Computed values

Within RPBE, GeTe (germanium telluride) in R3m (polar rhombohedral structure, in hydrostatic tension) (remark: not checked against measurements; the functionals may not fail in the same way) is found to have an ideal hydrostatic tensile strength (first peak of the true stress) of 0.91 GPa and an engineering mean linear strain at the peak stress of 3 %.